Simulation summary

1. β-silicon carbide, vacancy on the C sublattice, 3C polytype, charge +1, spin 1/2, about Cs symmetry, nucleus: Si with 3 C at 1.86 to 1.90 Å, with the most spin: PBEsol on HSE06 geometries (remark: not a gapped ground state in this method) spin density integrated over the atom's Voronoi cell 0.074 electrons
2. c-silicon, Se-vacancy complex ($\mathrm{Se_{Si}}$–$\mathrm{V_{Si}}$), charge +1, spin 1/2, about Cs symmetry, nucleus: Si with 3 Si at 2.36 to 2.48 Å, 3.68 Å from the atom with the most spin, mean of 2 alike: DD-PBE0 on HSE06 geometries spin density integrated over the atom's Voronoi cell 0.032 electrons
3. β-silicon nitride, C interstitial, charge 0, spin 1, about Cs symmetry, nucleus: Si with 3 N at 1.71 to 1.74 Å and 1 C at 1.86 Å, 2.35 Å from the atom with the most spin: r2SCAN on HSE06 geometries spin density integrated over the atom's Voronoi cell 0.055 electrons
4. alpha-quartz silica, As–C defect pair ($\mathrm{As_{Si}}$–$\mathrm{C_{Si}}$), charge 0, spin 1/2, about C1 symmetry, nucleus: Si with 4 O at 1.61 to 1.62 Å, 3.18 Å from the atom with the most spin: PBEsol on HSE06 geometries (remark: this charge is never the stable one) spin density integrated over the atom's Voronoi cell 0.007 electrons
5. monoclinic hafnium oxide, N–H defect pair ($\mathrm{N_{O}}$–$\mathrm{H_{i}}$), charge -1, spin 1/2, on the O site with 3 Hf at a mean 2.08 Å, about C1 symmetry, nucleus: Hf with 7 O at 2.02 to 2.26 Å, 3.31 Å from the atom with the most spin: r2SCAN on HSE06 geometries (remark: this charge is never the stable one) spin density integrated over the atom's Voronoi cell 0.072 electrons
6. hafnon (hafnium silicate), Si-site P, charge 0, spin 1/2, about C2 symmetry, nucleus: P with 4 O at 1.60 to 1.68 Å, part of the defect and with the most spin: r2SCAN on HSE06 geometries (remark: this charge is never the stable one) spin density integrated over the atom's Voronoi cell 0.478 electrons